clean Si(001)-(2×1) under −1.5% biaxial strain, reaction SiH2Cl2(g) → SiHCl2* + H* (dissociative adsorption) at the two atoms of one dimer (bare Si and bare Si), 2.29 nm² cell
functional: transition-state theory on r²SCAN+rVV10
remark: this method missed its lab check on barriers
decadic logarithm of the rate per available site in 1/s, from the gas phase over the barrier, at 1 Torr and 400 °C: 2.4
decadic logarithm of the rate per available site in 1/s, from the gas phase over the barrier, at 1 Torr and 600 °C: 2.2
decadic logarithm of the rate per available site in 1/s, from the gas phase over the barrier, at 1 Torr and 800 °C: 2.1
decadic logarithm of the rate per available site in 1/s, from the gas phase over the barrier, at 1 Torr and 1000 °C: 2.1
base-10 logarithm of the rate constant (s⁻¹) at 400 °C, with the adsorbed state as the initial state: 10.1
base-10 logarithm of the rate constant (s⁻¹) at 600 °C, with the adsorbed state as the initial state: 10.5

α-cristobalite SiO₂(101) surface with 4.9 single silanol groups/nm², reaction O-H* + GeMe4 → O-GeMe3* + CH4 (first ligand exchange), 1.63 nm² cell
functional: transition-state theory on HSE06-D3(BJ)//r²SCAN+rVV10 with a ωB97M-V cluster correction
remark: r2SCAN+rVV10 missed its lab check on barriers
decadic logarithm of the rate of passage over the barrier (s⁻¹ per empty site) starting from gas at 1 Torr and 100 °C: -15.9
decadic logarithm of the rate of passage over the barrier (s⁻¹ per empty site) starting from gas at 1 Torr and 200 °C: -12.3
decadic logarithm of the rate of passage over the barrier (s⁻¹ per empty site) starting from gas at 1 Torr and 300 °C: -9.9
decadic logarithm of the rate of passage over the barrier (s⁻¹ per empty site) starting from gas at 1 Torr and 400 °C: -8.2
log_10 k(100 °C) for barrier crossing by the adsorbed reactant (k in s⁻¹): -11.3
log_10 k(200 °C) for barrier crossing by the adsorbed reactant (k in s⁻¹): -6.5

otherwise H-covered Si(001)-2×1, reaction SiH3CH3(g) → SiH3* + CH3* (dissociative adsorption) at neighbouring atoms of two dimers in one row (bare Ge and bare Ge), 2.36 nm² cell
functional: transition-state theory on rev-vdW-DF2//r²SCAN+rVV10
remark: r2SCAN+rVV10 missed its lab check on barriers
decadic logarithm of the rate per available site in 1/s, from the gas phase over the barrier, at 1 Torr and 400 °C: -3.7
decadic logarithm of the rate per available site in 1/s, from the gas phase over the barrier, at 1 Torr and 600 °C: -2.4
decadic logarithm of the rate per available site in 1/s, from the gas phase over the barrier, at 1 Torr and 800 °C: -1.6
decadic logarithm of the rate per available site in 1/s, from the gas phase over the barrier, at 1 Torr and 1000 °C: -1.0
base-10 logarithm of the rate constant (s⁻¹) at 400 °C, with the adsorbed state as the initial state: 3.0
base-10 logarithm of the rate constant (s⁻¹) at 600 °C, with the adsorbed state as the initial state: 5.0

non-crystalline Si₃N₄ with surface concentrations [NH₂] = 4.3 nm⁻² and [NH] = 4.3 nm⁻², etch step (*N)2SiF2 + H2O(g) → (*N)SiF2(OH) + *NH (H2O breaking the Si-N back bond; once the site has reacted with 1 HF), at the Si that starts bonded to F at 1.59, F at 1.60, N at 1.72 and N at 1.73 Å, whose 1.72 Å bond breaks, 1.16 nm² cell
functional: transition-state theory on r²SCAN+rVV10
remark: this method missed its lab check on barriers; its edge-sharing tetrahedra may be unusually reactive; one patch of a glass that a learned potential made; one site of one small amorphous model; the surface is metastable, as it has a lower form
log base 10 of the number of barrier crossings per second per open site from the gas at 250 °C and 1 Torr: -7.5
log base 10 of the number of barrier crossings per second per open site from the gas at 600 °C and 1 Torr: -3.6
log10 of the forward rate constant (s⁻¹) at 25 °C, starting from the adsorbed reactant: -14.7
log10 of the forward rate constant (s⁻¹) at 250 °C, starting from the adsorbed reactant: -3.2
log10 of the forward rate constant (s⁻¹) at 600 °C, starting from the adsorbed reactant: 2.9